Simulation summary

ZnPS₃ [C2/m], two-dimensional (2D) nanosheet, 2L | LDA | EA: 4.23 eV